DFT results

## Si2SnGe [P-4m2]
LDA results
ΔH_f: 0.11 eV atom⁻¹

## AuTlMn3O8 [No. 8]
r2SCAN results
remark: doubtful: it includes the strain energy of another functional's geometry
ΔH_f: -1.47 eV atom⁻¹

## Ge3N4 [No. 220]
LDA results
ΔH_f: -0.33 eV atom⁻¹
expt.: Ge3N4 (phase not stated): formation enthalpy -15.7 kcal/mol (298 K)

## AgCuNiSn [No. 216]
LDA results
ΔH_f: 0.04 eV atom⁻¹

## In2CS [No. 156]
LDA results
ΔH_f: 0.22 eV atom⁻¹

## FeCo3GeSi3 [No. 146]
r2SCAN results
remark: doubtful: it includes the strain energy of another functional's geometry
ΔH_f: -0.30 eV atom⁻¹

## Sr2SbCl [No. 123]
SevenNet-l3i5 (machine-learned potential) results
ΔH_f: -1.60 eV atom⁻¹

## RuCu [R-3m]
PBEsol results
ΔH_f: 0.31 eV atom⁻¹

## Sn3C2Si [P3m1]
PBEsol results
ΔH_f: 0.42 eV atom⁻¹

## PtNi2Cu [P-6m2]
PET-OMat-S (machine-learned potential) results
ΔH_f: 0.05 eV atom⁻¹

## Zr3GeO8 [No. 215]
LAK results
ΔH_f: -3.35 eV atom⁻¹

## Ge2ZrHfO6 [No. 25]
SevenNet-l3i5 (machine-learned potential) results
ΔH_f: -2.28 eV atom⁻¹